Computed values

Compound  Space group  Case  Theory  Remark  Result
ordered Sn0.2Si0.3Ge0.5  R3m, no. 160  -1.5% uniaxial strain along [0001]  GFN1-xTB (tight binding)  -  E(ε) − E(0) 1.828 meV per atom; uniaxial normal stress (compression negative) -1.563 GPa
ordered Cd0.8Zn0.2Te  Cm, no. 8  -0.5% biaxial strain in the (001) plane  Stillinger-Weber (force field)  -  E(ε) − E(0) 0.375 meV per atom; average in-plane stress (σxx + σyy)/2 (tensile > 0) -0.374 GPa
Ag2Cd  Immm, no. 71  +2.4% biaxial strain in the (001) plane  PET-OMat-S (machine-learned potential)  -  E(ε) − E(0) 6.943 meV per atom; average in-plane stress (σxx + σyy)/2 (tensile > 0) 2.426 GPa
CuPt-ordered GaAlAs2  R3m  -3% uniaxial strain along [0001]  GGA-PBEsol  -  E(ε) − E(0) 8.252 meV per atom; uniaxial normal stress (compression negative) -3.792 GPa
GaAlNP  P3m1, no. 156  -1.2% uniaxial strain along [11-20]  GGA-PBE  -  E(ε) − E(0) 0.916 meV per atom; uniaxial normal stress (compression negative) -1.342 GPa
ordered Na0.5Li0.5CuSe  P4mm, no. 99  +3% uniaxial strain along [001]  PW91  -  E(ε) − E(0) 0.745 meV per atom; uniaxial normal stress (compression negative) 0.519 GPa
ordered Mg0.25Cd0.5Hg0.25Te  Pm, no. 6  +1.12% shear strain between [010] and [100]  PET-OMat-S (machine-learned potential)  -  E(ε) − E(0) 0.229 meV per atom; τ 0.172 GPa
wurtzite Si0.5Ge0.5  -  -2% uniaxial strain along [1-100]  GFN1-xTB (tight binding)  -  E(ε) − E(0) 3.220 meV per atom; uniaxial normal stress (compression negative) -2.218 GPa
ZnSiN2 (zinc silicon nitride)  R3m, no. 160  -3% biaxial strain in the (10-10) plane  PET-OMAD-S (machine-learned potential)  -  E(ε) − E(0) 20.89 meV per atom; average in-plane stress (σxx + σyy)/2 (tensile > 0) -10.96 GPa
CoPdNi2  Pmm2  +2.4% biaxial strain in the (010) plane  PET-OMat-S (machine-learned potential)  -  E(ε) − E(0) 12.49 meV per atom; average in-plane stress (σxx + σyy)/2 (tensile > 0) 6.598 GPa
monoclinic WO3  P21/c  +1.2% biaxial strain in the (100) plane  GGA-PBEsol  -  E(ε) − E(0) 0.806 meV per atom; average in-plane stress (σxx + σyy)/2 (tensile > 0) 1.286 GPa
MoPt2  Immm, no. 71  +2.4% biaxial strain in the (001) plane, other dimensions held  MEAM (force field)  -  E(ε) − E(0) 28.63 meV per atom; average in-plane stress (σxx + σyy)/2 (tensile > 0) 11.83 GPa
chalcopyrite beryllium silicon nitride  -  -0.8% uniaxial strain along [001]  MACE-MPA-0 (machine-learned potential)  -  E(ε) − E(0) 0.512 meV per atom; uniaxial normal stress (compression negative) -2.415 GPa
wurtzite GaSb  P63mc  +1% biaxial strain in the (10-10) plane  PET-OMat-S (machine-learned potential)  -  E(ε) − E(0) 1.668 meV per atom; average in-plane stress (σxx + σyy)/2 (tensile > 0) 0.884 GPa
YScSi2O7  C2  +1.8% shear strain between [010] and [100]  PET-MAD-S 1.6+D3(BJ) (machine-learned potential)  -  E(ε) − E(0) 0.746 meV per atom; τ 1.085 GPa
InAlBi2  P-4m2  +2.4% biaxial strain in the (001) plane  DFT-LDA  -  E(ε) − E(0) 6.584 meV per atom; average in-plane stress (σxx + σyy)/2 (tensile > 0) 1.234 GPa
Co2Al5  P63/mmc  +2.4% biaxial strain in the (0001) plane  MEAM (force field)  -  E(ε) − E(0) 7.324 meV per atom; average in-plane stress (σxx + σyy)/2 (tensile > 0) 3.372 GPa
alpha-cesium tin iodide  -  +1.6% uniaxial strain along [001]  PW91  -  E(ε) − E(0) 1.308 meV per atom; uniaxial normal stress (compression negative) 0.518 GPa
ordered In0.5Ga0.5S0.75Se0.25  P3m1, no. 156  +0.5% biaxial strain in the (0001) plane  PET-MAD-S 1.6+D3(BJ) (machine-learned potential)  -  E(ε) − E(0) 0.432 meV per atom; average in-plane stress (σxx + σyy)/2 (tensile > 0) 0.560 GPa
GeSi3  Pmn21  -1.5% biaxial strain in the (001) plane  Tersoff (force field)  -  E(ε) − E(0) 4.382 meV per atom; average in-plane stress (σxx + σyy)/2 (tensile > 0) -2.277 GPa
MnFeIn4O8  F-43m, no. 216  +1% biaxial strain in the (001) plane  MACE-MPA-0 (machine-learned potential)  not the ground state  E(ε) − E(0) 1.439 meV per atom; average in-plane stress (σxx + σyy)/2 (tensile > 0) 1.657 GPa
GeSi2N4  Pm  +1.5% uniaxial strain along [100]  PET-OMAD-S (machine-learned potential)  -  E(ε) − E(0) 2.057 meV per atom; uniaxial normal stress (compression negative) 3.938 GPa
ordered LiCl0.75Br0.25  C2/m, no. 12  -1.5% biaxial strain in the (001) plane  MACE-MPA-0 (machine-learned potential)  -  E(ε) − E(0) 1.706 meV per atom; average in-plane stress (σxx + σyy)/2 (tensile > 0) -1.020 GPa
GaAl2PAs2  P3m1, no. 156  +2.25% biaxial strain in the (0001) plane  GGA-PBE  -  E(ε) − E(0) 10.72 meV per atom; average in-plane stress (σxx + σyy)/2 (tensile > 0) 3.291 GPa